1. ordered Sc0.125Al0.875N [Cm], Li_Al, chemically ordered alloy, 2a site, 4 N neighbors, mean bond length 1.91 Å: r2SCAN meta-GGA (remark: the spin is unsure; this charge state isn't settled) local moment on the Li atom (charge +2, in its PAW sphere) 0.01 μB, local moment on the Li atom (charge +1, in its PAW sphere) 0.01 μB